formula & system & functional & remark & result \\
\hline
amorphous oxide of In and Ga in the atomic ratio 1:1 & O atom (neighbours Ga at 1.93 Å (which has 4 O), In at 2.12 Å (4 O), In at 2.18 Å (5 O), In at 2.42 Å (6 O); 2.65 Å from the defect) at an O vacancy with one H 4.3 Å away (charge -1; as H on metal; the missing O was bonded to 1 In and 2 Ga; the metals nearest to the vacant site are Ga at 1.6 Å, Ga at 1.7 Å, In at 1.8 Å, Ga at 2.7 Å and Ga at 4.2 Å) & HSE06 on r2SCAN geometries & such values missed their lab check; a learned potential made the glass; metals trap two of the electrons, and in HSE06 such forms are almost never as stable as charge +1 & C_Q(¹⁷O) 3.24 MHz; quadrupole asymmetry parameter η 0.32 \\
amorphous oxide of In and Ga in the atomic ratio 1:5 & O atom (bonded to 1 In and 2 Ga at 1.83 to 2.34 Å), defect-free, melt-quenched sample 3 & HSE06 on r2SCAN geometries & such values missed their lab check; a learned potential made the glass & C_Q(¹⁷O) 5.85 MHz \\
amorphous oxide of Ga and Zn in the atomic ratio 5:1 & O atom (bonded to 4 Ga at 1.88 to 2.21 Å), defect-free, melt-quenched sample 5 & DFT (r2SCAN) & such values missed their lab check; a learned potential made the glass & C_Q(¹⁷O) 2.84 MHz; quadrupole asymmetry parameter η 0.78 \\
amorphous In-Ga-Zn oxide (In:Ga:Zn = 1:4:1) & O atom (neighbours Ga at 1.84 Å (which has 4 O), Ga at 1.95 Å (5 O), Ga at 2.06 Å (5 O); 3.13 Å from the defect) at an O vacancy (charge 0; the missing O was bonded to 1 In, 1 Ga and 1 Zn; nearest metals Ga at 1.5 Å, In at 1.6 Å, Zn at 2.2 Å, Ga at 3.3 Å and Ga at 3.6 Å) & HSE06 on r2SCAN geometries & such values missed their lab check; a learned potential made the glass & C_Q(¹⁷O) 4.54 MHz; quadrupole asymmetry parameter η 0.32 \\
non-crystalline In–Ga–Zn oxide with [In]:[Ga]:[Zn] = 2:3:1 & O atom (bonded to 3 In; to 3 In and 1 Zn without the defect; 2.85 Å from the defect) at an O vacancy (charge +2; the missing O was bonded to 2 In, 1 Ga and 1 Zn; nearest metals In at 2.3 Å, In at 2.6 Å, Zn at 2.7 Å, Ga at 2.7 Å and In at 3.4 Å) & DFT (r2SCAN) & such values missed their lab check; a learned potential made the glass & C_Q(¹⁷O) 4.44 MHz; quadrupole asymmetry parameter η 0.42 \\
non-crystalline In–Ga–Zn oxide with [In]:[Ga]:[Zn] = 2:1:2 & O atom (bonded to 1 In and 3 Zn; 2.99 Å from the defect) at interstitial H (charge -1; as H on metal; nearest metals Zn at 1.6 Å, In at 1.9 Å, Ga at 3.4 Å, Zn at 3.5 Å and Zn at 3.5 Å) & LAK on r2SCAN geometries & such values missed their lab check; a learned potential made the glass; usually not the lowest form at this charge; the sign means little, as η is near 1 & C_Q(¹⁷O) -1.46 MHz \\
non-crystalline In–Ga–Zn oxide with [In]:[Ga]:[Zn] = 3:2:1 & O atom (bonded to 1 In, 2 Ga and 1 Zn; 4.00 Å from the defect) at an O vacancy holding two H (charge +2; as one H on metal and a hydroxyl; the missing O was bonded to 2 In and 1 Ga; nearest metals In at 2.0 Å, In at 2.1 Å, Ga at 2.8 Å, Ga at 3.0 Å and Ga at 3.4 Å) & DFT (r2SCAN) & such values missed their lab check; a learned potential made the glass & C_Q(¹⁷O) -3.50 MHz; quadrupole asymmetry parameter η 0.56 \\
amorphous Ga-Zn oxide (Ga:Zn = 2:1) & O atom (bonded to 3 Ga; 3.14 Å from the defect) at interstitial H (charge +1; as a hydroxyl; nearest metals Ga at 2.5 Å, Zn at 2.6 Å, Ga at 3.2 Å, Zn at 3.3 Å and Ga at 3.3 Å) & HSE06 on r2SCAN geometries & such values missed their lab check; a learned potential made the glass; includes a lasting rearrangement of the glass & C_Q(¹⁷O) 6.14 MHz \\
amorphous oxide of In and Ga in the atomic ratio 2:1 & O atom (bonded to 3 In and 1 Ga; 2.95 Å from the defect) at an O vacancy holding one H (charge +1; as H on metal; the missing O was bonded to 4 In; nearest metals In at 2.2 Å, In at 2.2 Å, In at 2.4 Å, In at 2.6 Å and In at 3.6 Å) & HSE06 on r2SCAN geometries & such values missed their lab check; a learned potential made the glass & C_Q(¹⁷O) -1.43 MHz \\
amorphous Ga2O3 & O atom (bonded to 3 Ga; 3.44 Å from the defect) at an O vacancy (charge +2; the missing O was bonded to 3 Ga; nearest metals Ga at 1.6 Å, Ga at 2.5 Å, Ga at 2.7 Å, Ga at 3.2 Å and Ga at 3.3 Å) & HSE06 on r2SCAN geometries & such values missed their lab check; a learned potential made the glass & C_Q(¹⁷O) 7.16 MHz \\
non-crystalline In–Ga–Zn oxide with [In]:[Ga]:[Zn] = 3:1:1 & O atom (bonded to 3 In and 1 Zn; 2.95 Å from the defect) at interstitial H (charge -1; as a hydroxyl; nearest metals Zn at 2.5 Å, Ga at 2.7 Å, In at 2.7 Å, Zn at 2.7 Å and In at 2.9 Å) & DFT (r2SCAN) & such values missed their lab check; a learned potential made the glass; it may ionize in a larger cell; metals trap two of the electrons, and in HSE06 such forms are almost never as stable as charge +1 & C_Q(¹⁷O) -2.19 MHz; quadrupole asymmetry parameter η 0.34 \\
amorphous In-Ga oxide (In:Ga = 1:2) & O atom (bonded to 2 In and 1 Ga; 3.62 Å from the defect) at an O vacancy (charge 0; the missing O was bonded to 3 In and 1 Ga; nearest metals In at 1.7 Å, Ga at 2.1 Å, In at 2.3 Å, In at 2.4 Å and Ga at 3.0 Å) & HSE06 on r2SCAN geometries & such values missed their lab check; a learned potential made the glass & C_Q(¹⁷O) 4.49 MHz \\
amorphous In-Ga-Zn oxide (In:Ga:Zn = 2:1:3) & O atom (bonded to 1 In, 1 Ga and 1 Zn at 1.84 to 2.09 Å), defect-free, quenched sample 6 & HSE06 on r2SCAN geometries & such values missed their lab check; a learned potential made the glass & C_Q(¹⁷O) 4.56 MHz \\
non-crystalline In–Ga–Zn oxide with [In]:[Ga]:[Zn] = 10:1:1 & O atom (bonded to 4 In; 2.92 Å from the defect) at an O vacancy (charge +2; the missing O was bonded to 4 In; nearest metals In at 2.2 Å, In at 2.4 Å, In at 2.7 Å, In at 2.8 Å and In at 3.5 Å) & LAK on r2SCAN geometries & such values missed their lab check; a learned potential made the glass; the sign means little, as η is near 1 & C_Q(¹⁷O) -2.17 MHz \\
a-InGaZnO$_{4}$ cooled at a rate of 3 × 10¹² K/s & O atom (bonded to 1 In, 1 Ga and 2 Zn; to 2 In, 1 Ga and 1 Zn without the defect; 3.39 Å from the defect) at an O vacancy (charge 0; the missing O was bonded to 2 In and 2 Zn; nearest metals In at 1.9 Å, In at 1.9 Å, Zn at 2.2 Å, Zn at 2.3 Å and Ga at 3.4 Å) & LAK on r2SCAN geometries & such values missed their lab check; a learned potential made the glass & C_Q(¹⁷O) -3.22 MHz \\
amorphous oxide of In and Zn in the atomic ratio 1:2 & O atom (of a hydroxyl; neighbours Zn at 1.93 Å (which has 4 O), In at 2.27 Å (7 O), Zn at 2.36 Å (5 O); H at 0.986 Å; 0.99 Å from the defect) at interstitial H (charge -1; as a hydroxyl; nearest metals Zn at 2.2 Å, Zn at 2.4 Å, Zn at 2.5 Å, In at 2.7 Å and In at 2.7 Å) & LAK on r2SCAN geometries & such values missed their lab check; a learned potential made the glass; metals trap two of the electrons, and in HSE06 such forms are almost never as stable as charge +1; includes a lasting rearrangement of the glass & C_Q(¹⁷O) -4.91 MHz; quadrupole asymmetry parameter η 0.52 \\
non-crystalline In–Ga–Zn oxide with [In]:[Ga]:[Zn] = 1:3:6 & O atom (bonded to 2 Ga and 1 Zn at 1.81 to 2.04 Å), defect-free, melt-quenched sample 7 & DFT (r2SCAN) & such values missed their lab check; a learned potential made the glass; the sign means little, as η is near 1 & C_Q(¹⁷O) 4.47 MHz; quadrupole asymmetry parameter η 0.90 \\
amorphous oxide of In and Ga in the atomic ratio 3:1 & O atom (bonded to 2 In and 2 Ga; 3.80 Å from the defect) at interstitial H (charge +1; as a hydroxyl; nearest metals In at 2.5 Å, In at 2.7 Å, In at 2.9 Å, In at 3.2 Å and In at 3.3 Å) & LAK on r2SCAN geometries & such values missed their lab check; a learned potential made the glass & C_Q(¹⁷O) 3.16 MHz \\
amorphous In-Ga-Zn oxide (In:Ga:Zn = 1:2:1) & O atom (bonded to 1 In, 1 Ga and 1 Zn; to 1 In, 2 Ga and 1 Zn without the defect; 3.39 Å from the defect) at interstitial H (charge -1; as H on metal; nearest metals Ga at 1.5 Å, Zn at 2.3 Å, Ga at 3.1 Å, Ga at 3.2 Å and Ga at 3.2 Å) & DFT (r2SCAN) & such values missed their lab check; a learned potential made the glass; usually not the lowest form at this charge & C_Q(¹⁷O) 4.93 MHz; quadrupole asymmetry parameter η 0.52 \\
non-crystalline In–Ga–Zn oxide with [In]:[Ga]:[Zn] = 1:1:2 & O atom (bonded to 1 In, 1 Ga and 2 Zn at 1.79 to 2.39 Å), defect-free, melt-quenched sample 7 & HSE06 on r2SCAN geometries & such values missed their lab check; a learned potential made the glass & C_Q(¹⁷O) 3.24 MHz \\
amorphous oxide of Ga and Zn in the atomic ratio 1:1 & O atom (bonded to 2 Ga and 1 Zn; 2.62 Å from the defect) at interstitial H (charge -1; as a hydroxyl; nearest metals Ga at 2.5 Å, Ga at 2.6 Å, Zn at 2.6 Å, Zn at 2.9 Å and Zn at 3.4 Å) & HSE06 on r2SCAN geometries & such values missed their lab check; a learned potential made the glass; metals trap two of the electrons; includes a lasting rearrangement of the glass & C_Q(¹⁷O) 6.14 MHz \\
amorphous In2O3 & O atom (bonded to 4 In at 2.20 to 2.38 Å), defect-free, quenched sample 6 & HSE06 on r2SCAN geometries & such values missed their lab check; a learned potential made the glass & C_Q(¹⁷O) -2.03 MHz \\
amorphous oxide of In and Zn in the atomic ratio 5:1 & O atom (bonded to 3 In and 1 Zn; 2.79 Å from the defect) at interstitial H (charge -1; as a hydroxyl; nearest metals Zn at 2.5 Å, In at 2.7 Å, In at 2.9 Å, In at 2.9 Å and In at 3.1 Å) & DFT (r2SCAN) & such values missed their lab check; a learned potential made the glass; it may ionize in a larger cell; metals trap two of the electrons, and in HSE06 such forms are almost never as stable as charge +1; includes a lasting rearrangement of the glass & C_Q(¹⁷O) 3.12 MHz; quadrupole asymmetry parameter η 0.60 \\
amorphous oxide of In and Zn in the atomic ratio 1:5 & O atom (bonded to 4 Zn; 3.76 Å from the defect) at interstitial H (charge +1; as a hydroxyl; nearest metals Zn at 2.3 Å, Zn at 2.4 Å, In at 2.5 Å, In at 2.7 Å and Zn at 2.9 Å) & LAK on r2SCAN geometries & such values missed their lab check; a learned potential made the glass & C_Q(¹⁷O) -1.82 MHz \\